DFT results

When orthorhombic GeSiO4 (space group Cmmm) ((010)-plane biaxial strain: +0.8%) is calculated with WC, the cell volume per atom is 8.8 Å³ per atom.
When monoclinic indium gallium nitride (InGa3N4) (space group Pm) is calculated with GFN1-xTB (tight binding), the cell volume per atom is 13.9 Å³ per atom.
When orthorhombic hafnium titanium silicide (Hf2TiSi6) (space group C222) is calculated with AM05, the cell volume per atom is 15.1 Å³ per atom.
We ran HSE12s on tetragonal CaSc2Cu3 intermetallic (space group P4/mmm) and found that its cell volume per atom is 19.4 Å³ per atom.